Simulation summary

At the HSE12 level, the (010) surface plane of LuH2O2Cl in P2_1/m, no. 11 (6.9 Å film) shows an E_vac − E_CBM of 2.11 eV.